Simulation summary

Task: estimate the LAK on r2SCAN geometries result for an O atom (bonded to 1 In, 1 Ga and 2 Zn at 1.87 to 2.24 Å) in a-InGaZnO<sub>4</sub> (cooling rate 3 K/ps) (undefected host, quenched structure no. 3) (remark: such values missed their lab check; a learned potential made the glass).
Answer: ¹⁷O quadrupole coupling constant (C_Q) -3.30 MHz